Computed values

| Crystal | Space group | Theory | Average distance d_avg from Ge to the 12 nearest atoms [angstrom] | Average distance d_avg from Si to the 12 nearest atoms [angstrom] |
|---|---|---|---|---|
| TiVSiGe | Cm | DFT (PBEsol) | 2.734 | 2.728 |